- HfFe$_4$Ni$_{15}$ (#123): r2SCAN mean Bader basin volume V$_{Bader}$ of Hf 11.7 Å³, mean Bader basin volume V$_{Bader}$ of Fe 10.2 Å³, mean Bader basin volume V$_{Bader}$ of Ni 11.5 Å³
- FePdTeO$_6$ (#102): r2SCAN+U mean Bader basin volume V$_{Bader}$ of Fe 7.6 Å³, mean Bader basin volume V$_{Bader}$ of Pd 12.1 Å³, mean Bader basin volume V$_{Bader}$ of Te 8.8 Å³, mean Bader basin volume V$_{Bader}$ of O 12.0 Å³
- Sc$_4$ZnGa$_3$ (#166): r2SCAN mean Bader basin volume V$_{Bader}$ of Sc 12.2 Å³, mean Bader basin volume V$_{Bader}$ of Zn 22.3 Å³, mean Bader basin volume V$_{Bader}$ of Ga 25.7 Å³
- C6H15ClN2S (P-1): r2SCAN+rVV10 mean Bader basin volume V$_{Bader}$ of C 8.9 Å³, mean Bader basin volume V$_{Bader}$ of H 5.6 Å³, mean Bader basin volume V$_{Bader}$ of N 10.7 Å³, mean Bader basin volume V$_{Bader}$ of S 32.6 Å³, mean Bader basin volume V$_{Bader}$ of Cl 35.0 Å³
- ScPd$_9$Al$_2$ (#123): r2SCAN mean Bader basin volume V$_{Bader}$ of Sc 9.8 Å³, mean Bader basin volume V$_{Bader}$ of Pd 17.1 Å³, mean Bader basin volume V$_{Bader}$ of Al 7.4 Å³
- Mn$_2$Am$_3$Sb$_3$O$_{14}$ (#166): r2SCAN+U mean Bader basin volume V$_{Bader}$ of Mn 10.6 Å³, mean Bader basin volume V$_{Bader}$ of Am 17.3 Å³, mean Bader basin volume V$_{Bader}$ of Sb 9.0 Å³, mean Bader basin volume V$_{Bader}$ of O 13.1 Å³
- ScRuAs (#189): r2SCAN mean Bader basin volume V$_{Bader}$ of Sc 10.4 Å³, mean Bader basin volume V$_{Bader}$ of Ru 18.7 Å³, mean Bader basin volume V$_{Bader}$ of As 19.4 Å³
- Y$_5$AgTe$_4$ (#87): r2SCAN+rVV10 mean Bader basin volume V$_{Bader}$ of Ag 38.1 Å³, mean Bader basin volume V$_{Bader}$ of Y 17.2 Å³, mean Bader basin volume V$_{Bader}$ of Te 40.2 Å³
- SrIn$_2$Ga (#38): r2SCAN mean Bader basin volume V$_{Bader}$ of Sr 20.6 Å³, mean Bader basin volume V$_{Bader}$ of In 29.7 Å³, mean Bader basin volume V$_{Bader}$ of Ga 26.5 Å³
- HfSn$_2$ (#180): r2SCAN mean Bader basin volume V$_{Bader}$ of Hf 16.9 Å³, mean Bader basin volume V$_{Bader}$ of Sn 25.0 Å³
- Cs$_3$AuBrF (#11): r2SCAN+rVV10 mean Bader basin volume V$_{Bader}$ of Cs 39.7 Å³, mean Bader basin volume V$_{Bader}$ of Au 51.2 Å³, mean Bader basin volume V$_{Bader}$ of Br 47.3 Å³, mean Bader basin volume V$_{Bader}$ of F 19.0 Å³
- Mg$_3$Au$_2$Ga$_3$ (#63): r2SCAN mean Bader basin volume V$_{Bader}$ of Mg 6.8 Å³, mean Bader basin volume V$_{Bader}$ of Au 31.1 Å³, mean Bader basin volume V$_{Bader}$ of Ga 22.4 Å³
- Cd2Br3F (C2/m): r2SCAN+rVV10 mean Bader basin volume V$_{Bader}$ of Cd 16.3 Å³, mean Bader basin volume V$_{Bader}$ of Br 35.1 Å³, mean Bader basin volume V$_{Bader}$ of F 15.3 Å³
- InNpVCl$_6$ (#163): r2SCAN+U mean Bader basin volume V$_{Bader}$ of In 33.1 Å³, mean Bader basin volume V$_{Bader}$ of Np 21.6 Å³, mean Bader basin volume V$_{Bader}$ of V 11.5 Å³, mean Bader basin volume V$_{Bader}$ of Cl 33.6 Å³
- BaSr$_5$In$_6$ (#65): r2SCAN mean Bader basin volume V$_{Bader}$ of Ba 30.4 Å³, mean Bader basin volume V$_{Bader}$ of Sr 22.1 Å³, mean Bader basin volume V$_{Bader}$ of In 45.1 Å³
- ScHf$_2$Ir$_4$Zn (#166): r2SCAN mean Bader basin volume V$_{Bader}$ of Sc 9.1 Å³, mean Bader basin volume V$_{Bader}$ of Hf 11.8 Å³, mean Bader basin volume V$_{Bader}$ of Ir 21.5 Å³, mean Bader basin volume V$_{Bader}$ of Zn 11.4 Å³
- Sr$_3$Rh$_2$Cu (#167): r2SCAN mean Bader basin volume V$_{Bader}$ of Sr 21.6 Å³, mean Bader basin volume V$_{Bader}$ of Rh 34.8 Å³, mean Bader basin volume V$_{Bader}$ of Cu 26.6 Å³
- SrCaMgCl$_6$ (#163): r2SCAN+rVV10 mean Bader basin volume V$_{Bader}$ of Sr 19.2 Å³, mean Bader basin volume V$_{Bader}$ of Ca 13.0 Å³, mean Bader basin volume V$_{Bader}$ of Mg 5.5 Å³, mean Bader basin volume V$_{Bader}$ of Cl 33.7 Å³
- Th$_2$Au$_3$Zn (#44): r2SCAN mean Bader basin volume V$_{Bader}$ of Th 22.1 Å³, mean Bader basin volume V$_{Bader}$ of Au 24.5 Å³, mean Bader basin volume V$_{Bader}$ of Zn 16.2 Å³
- CaMg$_3$Ag$_4$ (#123): r2SCAN mean Bader basin volume V$_{Bader}$ of Ca 13.4 Å³, mean Bader basin volume V$_{Bader}$ of Mg 7.1 Å³, mean Bader basin volume V$_{Bader}$ of Ag 31.1 Å³
- CsHgScCl$_6$ (#149): r2SCAN+rVV10 mean Bader basin volume V$_{Bader}$ of Cs 39.1 Å³, mean Bader basin volume V$_{Bader}$ of Hg 19.8 Å³, mean Bader basin volume V$_{Bader}$ of Sc 9.7 Å³, mean Bader basin volume V$_{Bader}$ of Cl 32.8 Å³
- Y$_2$Zn$_3$Sn (#25): r2SCAN mean Bader basin volume V$_{Bader}$ of Y 16.9 Å³, mean Bader basin volume V$_{Bader}$ of Zn 21.3 Å³, mean Bader basin volume V$_{Bader}$ of Sn 30.3 Å³
- C$_4$H$_7$CdIN$_2$OS$_2$ (#14): r2SCAN+rVV10 mean Bader basin volume V$_{Bader}$ of I 46.9 Å³
- PdPtAg$_4$ (#47): r2SCAN mean Bader basin volume V$_{Bader}$ of Pd 16.9 Å³, mean Bader basin volume V$_{Bader}$ of Pt 18.8 Å³, mean Bader basin volume V$_{Bader}$ of Ag 15.7 Å³